With r2SCAN+D3(BJ), we obtain for intermetallic NbRuRhCu (P4mm, tetragonal) a volume of 14.0 Å³/atom. With PET-OMAD-S (machine-learned potential), we obtain for In2PAs (P3m1, trigonal) (remark: without LO-TO splitting) a top optical phonon of 297 cm-1. With GFN1-xTB (tight binding), we obtain for zinc-blende indium phosphide (F-43m, cubic) (ε = +2.4% along [110], all other strain components zero) an energy relative to the unstrained cell of 4.983 meV/atom and a uniaxial stress, positive in tension of 2.462 GPa. With GGA-PBEsol, we obtain for face-centered tetragonal indium (+1.2% axial strain in the [100] direction) an electron-phonon coupling constant λ of 0.935 and an electrons' mean free path at 300 K of 9.370 nm. When unstrained In (I4/mmm) is measured, the electron–phonon coupling constant is 0.81 (empirical value). Calculations on molybdenum titanium nitride (MoTiN2) (P-6m2, hexagonal) (at the lattice parameters of HfTiN2) with r²SCAN (remark: doubtful) yield a resistivity from phonons at 300 K (in the basal plane) of 97.08 μΩ cm, a resistivity from phonons at 300 K (along c) of 112.0 μΩ cm, an electron-phonon coupling constant λ of 1.568 and an electrons' mean free path at 300 K of 1.021 nm. Calculations on cadmium zinc telluride (CdZn2Te3) (I-4m2, tetragonal) with vdW-DF-C09 yield a theoretical smallest direct gap of 0.932 eV. With GGA-PBEsol, we obtain for TaMoN2 (P-6m2) a volume of 10.3 Å³/atom. With PET-OMAD-S (machine-learned potential), we obtain for tantalum niobium nitride (Ta2NbN3) (P-6m2, hexagonal) a volume of 10.6 Å³/atom.